First-principles data

Compound  Case  Method  Remark  Result
amorphous SiO2 between TaN(001) electrodes with 4.0 more O per nm²  mean line of the regular O atoms 3 to 5.5 Å from the metal in the amorphous SiO2 in a stack  PBEsol on r2SCAN geometries  one small model of the interface  standard deviation over atoms of the initial-state O 1s shift 0.16 eV
amorphous In-Ga-Zn-O (In:Ga:Zn = 5:1:3)  96 O atoms, pristine structure from quench run 2  r2SCAN  not checked against measurements; a learned potential made the glass  standard deviation over atoms of the initial-state O 1s shift 0.33 eV; lowest initial-state O 1s binding-energy shift (relative to their mean) -0.85 eV; highest initial-state O 1s binding-energy shift (relative to their mean) 1.08 eV
a-In-Ga-O (cation ratio In:Ga = 1:1)  108 O atoms, pristine structure from quench run 4  r2SCAN  not checked against measurements; a learned potential made the glass  standard deviation over atoms of the initial-state O 1s shift 0.36 eV; lowest initial-state O 1s binding-energy shift (relative to their mean) -1.10 eV; highest initial-state O 1s binding-energy shift (relative to their mean) 0.99 eV
HfO2/SiO2 gate stack on Si(001)  mean line of the regular O atoms inside the amorphous SiO2 on the channel's upper face in a stack  PBEsol on HSE06 geometries  one small model of the interface  standard deviation over atoms of the initial-state O 1s shift 0.16 eV